According to PBEsol on HSE06 geometries, a defect pair of a scandium atom occupying a silicon lattice site and a vanadium atom occupying a silicon lattice site in 4H-silicon carbide (4H polytype, charge -1, spin 1/2, on the quasi-cubic site of Si and the quasi-cubic site of Si, about C1 symmetry, nucleus: Sc with 4 C at 2.10 to 2.14 Å, part of the defect, 3.09 Å from the atom with the most spin) (remark: not checked against measurements) has a ⁴⁵Sc quadrupolar coupling constant CQ of -7.19 MHz.
According to HSE06-D3(BJ)//r²SCAN+rVV10, the reaction Ga(CH3)2* + H* → GaCH3* + CH4(g) (elimination from an adsorbed fragment; the group's CH3 leaves with the other site's H, and its Ga atom bonds to that site) at the two atoms of one dimer (Si-Ga(CH3)2 and Si-H) on otherwise passivated Si(001)-(2×1):H surface (lateral cell size 2.36 nm²) (remark: not checked against measurements) has an E(separated products) − E(initial state) of 0.98 eV, a reaction energy to the adsorbed products, before desorption of 0.80 eV and an energy of desorption of the volatile reaction product of 0.18 eV.
According to r²SCAN, the Ga_Ge–Si_Ge center in argutite (germanium dioxide) (ground-state configuration in each charge state) (remark: not checked against measurements) has a charge-state -1 relaxation volume, Fermi level pinned to the valence band edge of -1.8 Å^3, a relaxation volume (charge state -1, electron reservoir at the CBM) of -10.0 Å^3, a change in formation energy per unit tensile biaxial strain in the (001) plane for charge state -1 with the Fermi level at the valence band maximum of 24 meV/% and a ∂E_form/∂ε for [100] uniaxial loading with free lateral relaxation, tensile strain positive, charge -1, Fermi energy at the VBM of 6 meV/%.
According to r²SCAN+rVV10, the reaction Mg-O + NH3 → Mg-NH2 + H-O of one molecule with one Mg-O bond in MgSiO3 (amorphous) (transition state, typical 2.19 Å bond, attacked Mg [6 O], leaving O [1 Si, 3 Mg, 90°, 90° and 99° to the bond]) (remark: a learned potential made the glass; other bonds change too; leaves out any barrier to the bond's final parting; a higher saddle may lie on the way) has an imaginary wavenumber ν̃‡ with the spectator glass atoms fixed of 356 cm⁻¹, an internuclear distance r between the attacked magnesium and the leaving oxygen of 2.33 angstrom, an internuclear distance r between the attacked magnesium and the nitrogen of the attacking molecule of 2.14 angstrom, a distance between the attacking molecule's nitrogen and the transferring hydrogen of 2.47 angstrom and a d(O_leaving–H_transferred) of 1.17 angstrom.
According to LAK on r²SCAN geometries, an O atom (bonded to 1 In, 2 Ga and 1 Zn; 2.39 Å from the defect) at an O vacancy with one H 2.8 Å away (charge -1; as H on metal; the missing O was bonded to 2 In, 1 Ga and 1 Zn; the metals nearest to the vacant site are In at 1.5 Å, In at 2.1 Å, Zn at 2.2 Å, Ga at 2.2 Å and Ga at 3.4 Å) in a-In–Ga–Zn–O with cation ratio In:Ga:Zn = 3:1:2 (remark: such values missed their lab check; a learned potential made the glass; metals trap two of the electrons, and in HSE06 such forms are almost never as stable as charge +1; the sign means little, as η is near 1) has an electric quadrupole coupling constant C_Q of the O-17 nucleus of 2.42 MHz.
At the HSE06 level, Al on Ti's site next to F on O's site in rutile TiO2 (space group P42/mnm) (charge +1, spin 1/2, about C1 symmetry, nucleus: F with 1 Al at 1.92 Å and 2 Ti at 2.16 to 2.21 Å, part of the defect, 2.78 Å from the atom with the most spin) (remark: in a test radical the isotropic part was over 25% off the all-electron value) shows a ¹⁹F hyperfine A-tensor eigenvalue with the smallest absolute value of -4.69 MHz, a ¹⁹F hyperfine A-tensor eigenvalue with the second-largest absolute value of -9.35 MHz, a ¹⁹F principal hyperfine coupling constant (largest in magnitude) of -10.1 MHz and a core-polarization contribution to the isotropic ¹⁹F hyperfine constant of 0.76 MHz.
At the ωB97M-V/C-PCM//B3LYP-D4 level, the aqueous cleavage of the Ge-O bond of Ge(OH)3-OGe(OH)3 (a cluster model of GeO2) by acid hydrolysis with H3O⁺ (6 further explicit waters, etchant at 1 mol/L, associative path) (remark: this method missed its lab check; probably too high, as the hydronium must stay beside the bond) shows a Gibbs energy of activation at 25 °C taken as the largest increase from the reactants or any preceding minimum of 54.2 kJ mol⁻¹ and a log₁₀(k_TST/s⁻¹) per bond (25 °C, [etchant] = 1 M) of 3.3.
At the HSE06 on r²SCAN+rVV10 geometries level, (Mg, Zr) co-doped layered hexagonal GaN with 8.33% Mg and 8.33% Zr on the cation sites, layers held flat (in-plane cell vectors of the wurtzite phase's (0001) plane scaled by 0% biaxial strain, one special quasi-random Ga40Mg4Zr4N48 cell) (remark: this method missed its lab check) shows a calculated band gap (counting any defect levels) of 2.87 eV.
According to r²SCAN-D4/SMD//B3LYP-D4, the wet-etch step in which aqueous F⁻ breaks the Hf-O bond of the HfO2 cluster model Hf(OH)3-OHf(OH)3 (with 3 extra explicit water molecules and 1 M etchant, route where the new group first attaches to the metal) (remark: this method missed its lab check; the change with temperature is unreliable; the metal has fewer neighbors than in many solids, so may react far more easily than its film; the metal may hold too few waters; ωB97M-V's barriers on metals are below measured ones; forms with a further bridge, which can be much lower, were left out) has a log₁₀(k_TST/s⁻¹) per bond (80 °C, [etchant] = 1 M) of 4.8.
At the GGA-PBEsol level, the band of the symmetric C-H stretch of CH3 bonded to N (one mode per cell) at the reacting site after the step SiMe3(NMe2) → SiMe3* + NMe2* on O/W(110) (2×1), 0.5 ML in threefold hollow sites (A_cell = 1.1 nm²) (remark: such values missed their lab check in r2SCAN+rVV10; the product may have lower forms) shows a harmonic vibrational frequency of 2902 cm⁻¹.
At the PBEsol on HSE06 geometries level, the Ca_Al–H_i center in alpha-alumina (space group R-3c) (charge +1, spin 1/2, about C1 symmetry, nucleus: Ca with 7 O at 2.08 to 2.89 Å and 1 H at 2.15 Å, part of the defect, 3.99 Å from the atom with the most spin) shows a quadrupole coupling constant e²qQ/h of ⁴³Ca of -5.40 MHz and an atomic spin population (Voronoi partitioning) of 0.019 electrons.
At the r²SCAN level, (V_O + H) near the interface of amorphous SiO2 with overlying orthorhombic HfO2(100) (in orthorhombic HfO2, 0.3 Å from interface 1) (remark: one site in one model; includes a wider rearrangement of the stack; not checked against measurements) shows a binding energy with respect to atomic H (positive = exothermic binding), q = +1 → +1 of 3.63 eV, a binding energy with respect to atomic H (positive = exothermic binding), q = -1 → -1 of 3.23 eV and a binding energy (positive if bound) relative to a free H atom (Fermi level at the CBM of orthorhombic HfO2) of 2.69 eV.
At the B2GP-PLYP-D3(BJ)//ωB97X-D3(BJ) level, the gas-phase dissociative electron attachment e⁻ + Nb(tBu)Cl4 → NbCl4 + tBu⁻ (remark: not checked against measurements) shows a thermodynamic threshold (T = 0 K) of 1.54 eV.
At the rev-vdW-DF2 level, an ordered monolayer of the phosphonic acid C6H7O3P (R-PO(OH)2 → RPO3H* + H*, R = phenyl, H* on a surface anion) on uncoated MgO(100) substrate (coverage 3.79 molecules nm⁻², 2 per surface cell) (remark: protons moved, so the layer isn't quite the equation's product; the molecules pull a cation off the surface, and may etch it) shows an average number of bonds to the surface of 3.5 per molecule and a mean bonding distance between oxygen in the molecule and magnesium in the surface of 2.10 angstrom.
According to CCSD(T)//ωB97X-D3(BJ), the gas-phase dissociative ionization e⁻ + GeMe3(iPr) → GeMe3 + iPr⁺ + 2 e⁻ (remark: not checked against measurements) has a thermodynamic threshold (T = 0 K) of 10.66 eV.
At the PBEsol on HSE06 geometries level, the Ga_In–Mo_In center in bixbyite indium oxide (space group Ia-3) (charge +1, spin 1, on the In site with 6 O at a mean 2.18 Å and the In site with 6 O at a mean 2.19 Å, about C1 symmetry, nucleus: In with 6 O at 2.16 to 2.27 Å, 3.38 Å from the atom with the most spin) (remark: not a gapped ground state in this method) shows a ¹¹⁵In nuclear quadrupole coupling constant of 173 MHz and an atomic spin population (Voronoi partitioning) of 0.018 electrons.